GW (G0W0@PBE) run on cubic AlLaO3 [Pm-3m], +3% axial strain in the [110] direction finished: calculated band gap = 4.4 eV; vs lab value: unstrained AlLaO3 (amorphous): band gap 5.6 eV
HSE06 run on Pb3CdSSe3 [R3m], -1% biaxial strain in the (0001) plane finished: calculated band gap = 0.9 eV